Simulation summary

monoclinic ordered Ga$_{0.25}$In$_{0.75}$As (P2/m, no. 10), under 1.5 GPa pressure | r2SCAN+SOC | mean density of states in a window of roughly ±0.2 eV centred on E$_{F}$: 0.353 states/eV per atom
stannite-type ZnAg2GeS4 | r²SCAN | cell length a: 5.321 Å | lattice constant c: 12.12 Å | theoretical density: 4.666 g/cm³ | average nearest-neighbor distance ⟨d$_{NN}$⟩: 2.330 Å [expt.: a = 5.75, c = 10.343 Å (tetragonal); ZnAg2GeS4 (tetragonal): density = 4.6799 g/cm³ (calculated from X-ray lattice parameters)]